PBEsol on HSE06 geometries run on monoclinic HfO2 (P21/c), N on O's site next to Ti on Hf's site, charge 0, spin 1/2, on the O site with 3 Hf at a mean 2.08 Å, about C1 symmetry, nucleus: Hf with 6 O at 2.04 to 2.24 Å and 1 N at 2.16 Å, 2.16 Å from the atom with the most spin (remark: this charge is never the stable one) finished: atomic spin population (Voronoi partitioning) = 0.005 electrons